compound & space group & case & method & remark & result \\
\hline
Y$_4$ZrTa$_3$As$_4$ & C2/m & - & PET-OMat-S (machine-learned potential) & - & volume 20.9 Å³ per atom \\
BaMgW$_2$O$_8$ & I$\bar{4}$m2 & - & r2SCAN+rVV10 & - & formation energy -2.53 eV per atom \\
Hf$_3$S & R$\bar{3}$c & - & rev-vdW-DF2 & - & formation energy -0.71 eV per atom \\
chalcostibite copper antimony disulphide & - & uniaxial strain ∥ [010]: -0.8% & MACE-MPA-0 (machine-learned potential) & - & energy relative to the unstrained cell 0.246 meV/atom; uniaxial stress, positive in tension -0.461 GPa \\
Ag$_2$HgSiSeTe$_3$ & Cm & - & DFT-PBEsol & - & shear modulus (Hill average) 13.15 GPa; Young's modulus (Hill average) 35.72 GPa; Poisson's ratio (Hill average) 0.358; longitudinal speed of sound in a polycrystal 3.031 km/s; transverse speed of sound in a polycrystal 1.424 km/s; elastic Debye temperature 155.3 K \\
GeZr2S3Se3 & P3m1 & - & DFT (r2SCAN) & - & computed band gap 0.17 eV \\
BaSr$_2$ZnSi$_2$O$_8$ & P$\bar{3}$m1 & - & CAM-B3LYP & without LO-TO splitting & highest zone-center phonon frequency 1027 cm⁻¹ \\
Rb2CaCl2I2 & I4/mmm & at 6 GPa & DFT (r2SCAN) & - & lowest optical phonon at the zone centre (negative if imaginary) 42.30 cm⁻¹; mean electronic relative permittivity 3.188; long-wavelength refractive index (mean over directions) 1.785; birefringence (extraordinary less ordinary index) 0.051 \\